Computed values

DFT-PBE gives HfV2TiSi8 (Cm) a D(E) averaged from about 0.4 eV below to about 0.4 eV above EF of 0.466 states/eV per atom. RPBE gives AlScHf2O7 (C2) (remark: doubtful) a direction-averaged hole mass mh (harmonic mean) of 2.529 m0.